{"compound": "near-interfacial oxygen vacancy in the SiO2/Si(001) system", "system": "5.9 Å into the amorphous SiO2 from interface 1, total charge 0, reaction: Si-Si + HF → Si-F + H-Si", "method": "HSE06", "remark": "one path at one site in one model; not checked against measurements", "activation energy of the forward reaction [eV]": 0.80, "barrier height for the reverse reaction [eV]": 2.69, "energy of reaction (final minus initial state) [eV]": -1.89}
{"compound": "C_3≡Si• defect near the interface of SiO2 on the polar faces of 4H-SiC", "system": "0.8 Å into the 4H-SiC from interface 1, the Si face, (0001), of 4H-SiC against SiO2, total charge 0, reaction: Si-H → bare Si + H in a nearby bond", "method": "HISS", "remark": "one path at one site in one model; the bonds that change differ from those named; an end point may not be fully relaxed; the reactants have a lower arrangement; a lower spin state wasn't relaxed; the same calculation in HSE06 missed its lab check", "activation energy of the forward reaction [eV]": 4.16}
{"compound": "V_O near the interface of SiO2 on Si0.75Ge0.25(001), Si0.75Ge0.25 lattice-matched in plane to Si", "system": "2.0 Å into the amorphous SiO2 from interface 1, total charge 0, reaction: Si-Si + H2O → Si-OH + H-Si", "method": "r²SCAN", "remark": "one path at one site in one model; not checked against measurements", "activation energy of the forward reaction [eV]": 1.07, "barrier height for the reverse reaction [eV]": 2.21, "energy of reaction (final minus initial state) [eV]": -1.14}
{"compound": "a regular O atom near the interface of amorphous SiO2 on amorphous InGaZnO4", "system": "6.4 Å into the amorphous InGaZnO4 from interface 1, total charge +1, reaction: O-H → H on another O, sought towards the channel's middle", "method": "HSE06", "remark": "one path at one site in one model; the start is hardly a minimum; not checked against measurements", "activation energy of the forward reaction [eV]": 0.02, "energy of reaction (final minus initial state) [eV]": -0.28}